{"formula": "the gas-phase dissociative electron attachment e⁻ + SiHMeCl → SiHMe + Cl⁻", "xc": "ωB97M-V//ωB97X-D3(BJ)", "remark": "not checked against measurements", "E_th (thermochemical, 0 K) [eV]": 0.08}
{"formula": "the gas-phase dissociative electron attachment e⁻ + CrO2Cl(NH2) → CrO2(NH2) + Cl⁻", "xc": "r2SCAN-D4//ωB97X-D3(BJ)", "remark": "not checked against measurements; the double hybrid and the other functionals disagree", "E_th (thermochemical, 0 K) [eV]": -0.09}
{"formula": "gas-phase ion-pair formation e⁻ + Sn(NHMe)(NEtMe) → Sn(NEtMe)⁻ + NHMe⁺ (rearranged) + e⁻", "xc": "PBE0-D3(BJ)//ωB97X-D3(BJ)", "remark": "not checked against measurements", "E_th (thermochemical, 0 K) [eV]": 8.15}
{"formula": "gas-phase EI fragmentation SiH(OH) + e⁻ → [Si(OH)]⁺ + H + 2e⁻", "xc": "PBE0-D3(BJ)//ωB97X-D3(BJ)", "remark": "not checked against measurements", "E_th (thermochemical, 0 K) [eV]": 9.75}
{"formula": "gas-phase DEA reaction MoO₂(NH₂)₂ + e⁻ → MoO(NH₂)₂ + O⁻", "xc": "r2SCAN-D4//ωB97X-D3(BJ)", "remark": "not checked against measurements; a ground state's spin is unsure", "E_th (thermochemical, 0 K) [eV]": 5.63}
{"formula": "gas-phase ion-pair formation e⁻ + ZrCl3(OtBu) → ZrCl3⁻ + OtBu⁺ (rearranged) + e⁻", "xc": "PBE0-D3(BJ)//ωB97X-D3(BJ)", "remark": "not checked against measurements; a ground state's spin is unsure", "E_th (thermochemical, 0 K) [eV]": 9.64}
{"formula": "the gas-phase dissociative ionization e⁻ + Zr(iPr)(OMe)3 → Zr(OMe)3 + iPr⁺ + 2 e⁻", "xc": "PBE0-D3(BJ)//ωB97X-D3(BJ)", "remark": "not checked against measurements", "E_th (thermochemical, 0 K) [eV]": 9.91}
{"formula": "gas-phase dissociative electron attachment e⁻ + SiMe3(NHMe) → SiMe2(NHMe)⁻ + CH3", "xc": "PBE0-D3(BJ)//ωB97X-D3(BJ)", "remark": "not checked against measurements", "E_th (thermochemical, 0 K) [eV]": 3.11}
{"formula": "the gas-phase ion-pair formation e⁻ + Nb(NtBu)H → Nb(NtBu)⁺ + H⁻ + e⁻", "xc": "PBE0-D3(BJ)//ωB97X-D3(BJ)", "remark": "not checked against measurements", "E_th (thermochemical, 0 K) [eV]": 8.58}
{"formula": "gas-phase ion-pair formation e⁻ + AlPhCl2 → AlCl2⁻ + Ph⁺ + e⁻", "xc": "ωB97M-V//ωB97X-D3(BJ)", "remark": "not checked against measurements", "E_th (thermochemical, 0 K) [eV]": 9.77}
{"formula": "S-loss channel forming MoF⁻ in DEA to gaseous MoSF", "xc": "ωB97M-V//ωB97X-D3(BJ)", "remark": "not checked against measurements; a ground state's spin is unsure", "E_th (thermochemical, 0 K) [eV]": 3.56}
{"formula": "GeH₃⁺ + AlCl₂ + 2e⁻ fragmentation channel of gas-phase Al(GeH₃)Cl₂ under electron impact", "xc": "B2GP-PLYP-D3(BJ)//ωB97X-D3(BJ)", "remark": "not checked against measurements", "E_th (thermochemical, 0 K) [eV]": 10.86}
{"formula": "gas-phase DEA reaction GeCl₃(OAc) + e⁻ → GeCl₂(OAc) + Cl⁻", "xc": "B2GP-PLYP-D3(BJ)//ωB97X-D3(BJ)", "remark": "not checked against measurements", "E_th (thermochemical, 0 K) [eV]": 0.26}
{"formula": "ionizing collision of an electron with a free WFCl molecule producing WF + Cl⁺ + 2e", "xc": "ωB97M-V//ωB97X-D3(BJ)", "remark": "not checked against measurements; includes a large, rough spin-orbit shift; a ground state's spin is unsure", "E_th (thermochemical, 0 K) [eV]": 18.05}
{"formula": "gas-phase electron-impact dissociative ionization SiH(NiPr₂) + e⁻ → NiPr₂⁺ (rearranged) + SiH + 2e⁻", "xc": "ωB97M-V//ωB97X-D3(BJ)", "remark": "not checked against measurements", "E_th (thermochemical, 0 K) [eV]": 9.15}
{"formula": "gas-phase ion-pair dissociation e⁻ + NbO₂Cl → NbOCl⁺ + O⁻ + e⁻", "xc": "r2SCAN-D4//ωB97X-D3(BJ)", "remark": "not checked against measurements", "E_th (thermochemical, 0 K) [eV]": 13.23}